bare (111) surface of Cu2O, ordered monolayer of the phosphonic acid C2H7O3P (R-PO(OH)2 → RPO3H* + H*, R = ethyl, H* on a surface anion), surface density 3.23 molecules per nm², 1 in each cell / r2SCAN+rVV10 on rev-vdW-DF2 geometries (remark: this kind of calculation missed its lab check; such changes were mostly too negative; a non-stoichiometric surface may be more stable; includes a rearrangement of the surface) / change in work function on coating (the step in the vacuum level, with no band bending): -1.01 eV
bare (0001) surface of α-Al2O3, ordered monolayer of the phosphonic acid C12H24F3O3P (R-PO(OH)2 → RPO3H* + H*, R = 12,12,12-trifluorododecyl, H* on a surface anion), surface density 3.41 molecules per nm², 2 in each cell / BEEF-vdW on rev-vdW-DF2 geometries (remark: this kind of calculation missed its lab check; such changes were mostly too negative; protons moved, so the layer isn't quite the equation's product; includes a rearrangement of the surface) / change in work function on coating (the step in the vacuum level, with no band bending): 0.27 eV
bare (100) surface of TiN, ordered monolayer of the phosphonic acid C6H7O3P (R-PO(OH)2 → RPO3H* + ½ H2, R = phenyl), surface density 3.2 molecules per nm², 2 in each cell / optB88-vdW on rev-vdW-DF2 geometries (remark: this kind of calculation missed its lab check; such changes were mostly too negative; noisy by about 0.05 eV) / change in work function on coating: -0.23 eV
bare monoclinic HfO2(001) substrate, ordered monolayer of the carboxylic acid C11H5F17O2 (R-COOH → RCOO* + H*, R = 1H,1H,2H,2H-perfluorodecyl, H* on a surface anion), surface density 3.79 molecules per nm², 1 in each cell / optB88-vdW on rev-vdW-DF2 geometries (remark: this kind of calculation missed its lab check; such changes were mostly too negative; includes a rearrangement of the surface) / change in work function on coating (the step in the vacuum level, with no band bending): -0.03 eV
clean cobalt (0001) surface, ordered monolayer of the alkyne C14H26 (R-C≡CH → RCC* + ½ H2, R = dodecyl), surface density 4.76 molecules per nm², 1 in each cell / BEEF-vdW on rev-vdW-DF2 geometries (remark: this kind of calculation missed its lab check; such changes were mostly too negative) / change in work function on coating: -1.22 eV
clean tungsten (110) surface, ordered monolayer of the phosphonic acid C8H19O3P (R-PO(OH)2 → RPO3H* + ½ H2, R = octyl), surface density 3.54 molecules per nm², 1 in each cell / BEEF-vdW on rev-vdW-DF2 geometries (remark: this kind of calculation missed its lab check; such changes were mostly too negative) / change in work function on coating: -2.08 eV
bare Mo(110), ordered monolayer of the phosphonic acid C12H27O3P (R-PO(OH)2 → RPO3* + H2, R = dodecyl), 4.77 molecules per nm², 1 per cell / optB88-vdW on rev-vdW-DF2 geometries (remark: this kind of calculation missed its lab check; such changes were mostly too negative; noisy by about 0.05 eV) / change in work function on coating: -1.25 eV
α-cristobalite SiO2(101) (4.9 single silanols/nm²), ordered monolayer of the silanetriol C6H8O3Si (O-H* + R-Si(OH)3 → O-Si(OH)2R* + H2O, R = phenyl), surface density 2.45 molecules per nm², 1 in each cell / optB88-vdW on rev-vdW-DF2 geometries (remark: this kind of calculation missed its lab check; such changes were mostly too negative; the silanes aren't cross-linked) / change in work function on coating (the step in the vacuum level, with no band bending): 0.23 eV